DFT results

FrAgCl2 (Cmcm) by r2SCAN+rVV10 shifted to the HSE06 gap -> onset of direct absorption at 1 per μm 4.08 eV, computed onset above band gap 0.40 eV, onset of direct absorption at 10 per μm 5.59 eV, direct absorption at 589 nm 0.00 per μm, efficiency of an ideal solar cell 0.5 μm thick by direct absorption 0.0 %
FeBO3 (P63/mmc) by r2SCAN+U shifted to the HSE06 gap -> onset of direct absorption at 1 per μm 3.13 eV, computed onset above band gap 0.18 eV, onset of direct absorption at 10 per μm 3.30 eV, direct absorption at 589 nm 0.00 per μm, efficiency of an ideal solar cell 0.5 μm thick by direct absorption 3.3 %